{"formula": "hexagonal ZrCuSn", "sg": "P6_3mc, #186", "xc": "HSE", "D(E) averaged from about 0.4 eV below to about 0.4 eV above EF [states/eV per atom]": 0.307}
{"formula": "hexagonal Ir3Ni", "sg": "P-6m2, #187", "xc": "r²SCAN", "D(E) averaged from about 0.4 eV below to about 0.4 eV above EF [states/eV per atom]": 1.285}
{"formula": "monoclinic Ba3Mg2Al7", "sg": "C2/m, #12", "case": "neutral magnesium vacancy, 36-atom cell", "xc": "GGA-PBEsol", "D(E) averaged from about 0.4 eV below to about 0.4 eV above EF [states/eV per atom]": 0.472}
{"formula": "tetragonal HfTi5C3N3", "sg": "P4mm, #99", "case": "neutral carbon-on-nitrogen antisite defect (site 3 of 3), 48-atom cell", "xc": "HSE", "D(E) averaged from about 0.4 eV below to about 0.4 eV above EF [states/eV per atom]": 0.229}
{"formula": "NbIr", "sg": "P4/mmm", "case": "Ge substituting for Ir, 1 in 16", "xc": "r²SCAN", "D(E) averaged from about 0.4 eV below to about 0.4 eV above EF [states/eV per atom]": 0.728}
{"formula": "monoclinic Sr3LaPd4As4", "sg": "C2/m, #12", "xc": "r²SCAN", "remark": "doubtful", "D(E) averaged from about 0.4 eV below to about 0.4 eV above EF [states/eV per atom]": 0.442, "LaPdAs–SrPdAs mixing energy (P63/mmc endmembers as reference) [meV per atom]": -7.038}
{"formula": "tetragonal Ca2Pt4Ga3Al", "sg": "P-4m2, #115", "xc": "r²SCAN", "D(E) averaged from about 0.4 eV below to about 0.4 eV above EF [states/eV per atom]": 0.396}
{"formula": "orthorhombic SrCaAuAl", "sg": "Amm2, #38", "xc": "r²SCAN", "D(E) averaged from about 0.4 eV below to about 0.4 eV above EF [states/eV per atom]": 0.731}
{"formula": "TaPt2Ni", "sg": "Pmmn", "case": "Nb substituting for Ta, 1 in 8", "xc": "r²SCAN", "D(E) averaged from about 0.4 eV below to about 0.4 eV above EF [states/eV per atom]": 0.534}
{"formula": "hexagonal TiCu3Al2", "sg": "P6_3/mmc, #194", "xc": "GGA-PBEsol", "D(E) averaged from about 0.4 eV below to about 0.4 eV above EF [states/eV per atom]": 0.470}
{"formula": "trigonal GeSi7C7Sn", "sg": "P3m1, #156", "case": "indium incorporated on the silicon sublattice (site 4 of 7), 1 in 21", "xc": "r²SCAN+D3(BJ)", "D(E) averaged from about 0.4 eV below to about 0.4 eV above EF [states/eV per atom]": 0.062}
{"formula": "orthorhombic TaMoIr2Co4", "sg": "Amm2, #38", "case": "rhenium incorporated on the molybdenum sublattice, 1 in 4", "xc": "GGA-PBEsol", "D(E) averaged from about 0.4 eV below to about 0.4 eV above EF [states/eV per atom]": 0.822, "spin polarization near the Fermi level [%]": -0.40, "cell spin magnetic moment [Bohr magnetons]": 2.154, "largest atomic spin magnetic moment [Bohr magnetons]": 0.279}
{"formula": "tetragonal MgZrRh", "sg": "P4/nmm, #129", "case": "indium incorporated on the magnesium sublattice, 1 in 18", "xc": "r²SCAN", "D(E) averaged from about 0.4 eV below to about 0.4 eV above EF [states/eV per atom]": 0.566}
{"formula": "tetragonal Ca2Sc2Sb2P", "sg": "I4/mmm, #139", "case": "neutral calcium vacancy, 35-atom cell", "xc": "HSE", "D(E) averaged from about 0.4 eV below to about 0.4 eV above EF [states/eV per atom]": 0.357}
{"formula": "cubic Bi2Pd", "sg": "Pa-3, #205", "case": "lead incorporated on the bismuth sublattice, 1 in 16", "xc": "optB86b-vdW", "D(E) averaged from about 0.4 eV below to about 0.4 eV above EF [states/eV per atom]": 0.513}
{"formula": "ScCu3Ga2", "sg": "P63/mmc", "case": "neutral H interstitial, 36-atom cell", "xc": "HSE", "D(E) averaged from about 0.4 eV below to about 0.4 eV above EF [states/eV per atom]": 0.272}
{"formula": "tetragonal Al", "sg": "I4/mmm, #139", "case": "substitutional ruthenium impurity, 6.25% Ru", "xc": "DFT-LDA", "D(E) averaged from about 0.4 eV below to about 0.4 eV above EF [states/eV per atom]": 0.435}
{"formula": "rhombohedral SrNi12B6", "sg": "R-3m, #166", "case": "gold incorporated on the nickel sublattice (3-fold site), 4.17% Au", "xc": "BEEF-vdW", "D(E) averaged from about 0.4 eV below to about 0.4 eV above EF [states/eV per atom]": 0.506}
{"formula": "LaCu10In", "sg": "Pmmm", "case": "neutral Cu vacancy (site 5 of 5), 24-atom cell", "xc": "GGA-PBEsol", "D(E) averaged from about 0.4 eV below to about 0.4 eV above EF [states/eV per atom]": 0.415}
{"formula": "monoclinic Sc3Zn7Ga2", "sg": "C2/m, #12", "xc": "DFT-LDA", "D(E) averaged from about 0.4 eV below to about 0.4 eV above EF [states/eV per atom]": 0.629}
{"formula": "La2CoMnO6", "sg": "R-3", "case": "Re substituting for Mn, 1 in 4", "xc": "r²SCAN", "remark": "doubtful", "D(E) averaged from about 0.4 eV below to about 0.4 eV above EF [states/eV per atom]": 0.144, "spin polarization near the Fermi level [%]": -56.42, "cell spin magnetic moment [Bohr magnetons]": 17.29, "largest atomic spin magnetic moment [Bohr magnetons]": 2.927}
{"formula": "Sc2SeS", "sg": "P63/mmc", "case": "neutral S vacancy, 32-atom cell", "xc": "r²SCAN", "remark": "doubtful: the average over energy may be far from the value at the Fermi level itself, and can even change the other way", "D(E) averaged from about 0.4 eV below to about 0.4 eV above EF [states/eV per atom]": 0.486}
{"formula": "orthorhombic La2MnIr3Si4", "sg": "C222, #21", "case": "aluminum incorporated on the silicon sublattice (site 3 of 3), 1 in 12", "xc": "GGA-PBEsol", "D(E) averaged from about 0.4 eV below to about 0.4 eV above EF [states/eV per atom]": 0.689, "spin polarization near the Fermi level [%]": -13.27, "cell spin magnetic moment [Bohr magnetons]": 6.892, "largest atomic spin magnetic moment [Bohr magnetons]": 2.406}
{"formula": "Sc3Sb2Te", "sg": "P63/mmc", "case": "Cl substituting for Te, 1 in 6", "xc": "rev-vdW-DF2", "D(E) averaged from about 0.4 eV below to about 0.4 eV above EF [states/eV per atom]": 0.477}
{"formula": "hexagonal MnCuGa", "sg": "P6_3/mmc, #194", "case": "silver incorporated on the copper sublattice, 1 in 12", "xc": "r²SCAN", "D(E) averaged from about 0.4 eV below to about 0.4 eV above EF [states/eV per atom]": 0.461, "spin polarization near the Fermi level [%]": -41.51, "cell spin magnetic moment [Bohr magnetons]": 41.36, "largest atomic spin magnetic moment [Bohr magnetons]": 3.486}
{"formula": "tetragonal TaAu2Cu", "sg": "P4/mmm, #123", "case": "neutral tantalum-on-copper antisite defect, 32-atom cell", "xc": "GGA-PBEsol", "D(E) averaged from about 0.4 eV below to about 0.4 eV above EF [states/eV per atom]": 0.596}
{"formula": "tetragonal Zr4AuAg", "sg": "P4/mmm, #123", "xc": "TM", "D(E) averaged from about 0.4 eV below to about 0.4 eV above EF [states/eV per atom]": 0.726}
{"formula": "6R-TaSe2", "case": "chlorine incorporated on the selenium sublattice (site 2 of 4), 1 in 16", "xc": "r²SCAN+D3(BJ)", "D(E) averaged from about 0.4 eV below to about 0.4 eV above EF [states/eV per atom]": 0.434}
{"formula": "Y2MnNi4P3", "sg": "P-4m2", "case": "neutral Ni vacancy (site 2 of 3), 40-atom cell", "xc": "r²SCAN", "D(E) averaged from about 0.4 eV below to about 0.4 eV above EF [states/eV per atom]": 0.511, "spin polarization near the Fermi level [%]": 1.55, "cell spin magnetic moment [Bohr magnetons]": 16.21, "largest atomic spin magnetic moment [Bohr magnetons]": 3.667}
{"formula": "tetragonal Y4InSe3", "sg": "I4/mmm, #139", "case": "neutral indium vacancy, 32-atom cell", "xc": "r²SCAN+D3(BJ)", "D(E) averaged from about 0.4 eV below to about 0.4 eV above EF [states/eV per atom]": 0.368}
{"formula": "delta-Al3Ni2", "case": "molybdenum incorporated on the aluminum sublattice (6-fold site), 1 in 18", "xc": "mBEEF", "D(E) averaged from about 0.4 eV below to about 0.4 eV above EF [states/eV per atom]": 0.358}
{"formula": "rhombohedral Y2Ga3Al3", "sg": "R-3m, #166", "case": "neutral aluminum-on-gallium antisite defect, 32-atom cell", "xc": "r²SCAN", "D(E) averaged from about 0.4 eV below to about 0.4 eV above EF [states/eV per atom]": 0.327}